Task: estimate the RPBE result for titanium diffusion along the CSL heterointerface of Rh(111) and Ta-terminated TaN(0001) in the WC structure (matched at 16:13 surface cells, rotated by 13.9°, TaN strained by 1.5% and 1.5%) (remark: the same calculation in r2SCAN missed its lab check; an idealized interface).
Answer: migration barrier of the pair of substitutional Ti and a vacancy on Rh sites (along [-101]) 1.62 eV and migration barrier of the pair of substitutional Ti and a vacancy on Rh sites (along [1-21]) 1.62 eV